Calculations on BaMg2Si2 (I4/mmm) with DFT-PBEsol yield an electrical resistivity at 300 K of 43.9 μΩ-cm. With DFT-r2SCAN, we obtain for GaInLuMg (Pmmm) an electrical resistivity at 300 K of 10.2 μΩ-cm.